First-principles data

SSc2Te2 (#15) was studied in HISS+SOC, where its atomic volume equals 26.5 Å3/atom.

C6Si4TaTi (#156) was studied in N12, where its atomic volume equals 11.0 Å3/atom.

Within r2SCAN+SOC, CdHg3S3Te (#160) is found to have a ΔEf of -0.35 eV/atom.

F6LiTe (#225) (in the AgTeF6 lattice) was studied in r²SCAN, where its mean density of states in a window of roughly ±0.2 eV centred on EF equals 0.531 states/eV per atom.

Within r2SCAN+D4+SOC, In4BSb5 (Imm2) is found to have a theoretical electronic band gap of 0.00 eV.

Within HSE, Ag2As3CuSr3 (#155) (pressurized to 4 GPa) (remark: without LO-TO splitting) is found to have a highest Γ-point phonon frequency of 237 cm^-1.

BeCd4S2Se3 (R3m) was studied in r²SCAN, where its me* equals 0.14 mₑ.

Within r²SCAN, double perovskite Ba2BiErO6 (in the Ba2ErSbO6 lattice) is found to have a mean density of states in a window of roughly ±0.2 eV centred on EF of 0.491 states/eV per atom, a spin polarization near the Fermi level of -100 % and a highest spin magnetic moment among all atomic sites of 2.932 μB.

Within r2SCAN+rVV10, Zr8Si3Ge (P422) is found to have a mean density of states in a window of roughly ±0.4 eV centred on EF of 0.493 states/eV per atom.

GaInS2 (#15) was studied in GGA-PBEsol, where its hole effective mass mh* harmonically averaged over directions equals 0.466 mₑ, its modulus of rigidity (Hill average) equals 10.79 GPa, its Young's modulus (Voigt–Reuss–Hill average) equals 27.99 GPa, its maximum zone-centre vibrational frequency of the computational cell equals 376.3 cm^-1, its νH equals 0.297 and its longitudinal sound speed in the polycrystalline material equals 2.903 km s⁻¹.

Within HSE, PtSn (Pnma) is found to have a mean density of states in a window of roughly ±0.4 eV centred on EF of 0.203 states/eV per atom and a maximum zone-centre vibrational frequency of the computational cell of 198.4 cm^-1.

Within r²SCAN, Br3ClCuRb2 (#38) (in the Rb2AgBr3Cl lattice) is found to have a highest spin magnetic moment among all atomic sites of 0.499 μB.

SrC2 (C2/m) was studied in r²SCAN, where its min. optical phonon freq. at Γ (imag. as negative) equals 63.30 cm^-1.

Ge3Mg2Pd2SnSr2 (#5) was studied in PET-OMat-S (machine-learned potential), where its atomic volume equals 22.4 Å3/atom.

Within GGA-PBEsol, CsKNaSb (#164) is found to have a B0 of 13 GPa.

Within vdW-DF-cx, SrPdH2 (R-3m) is found to have a Debye temperature (elastic) of 216.2 K.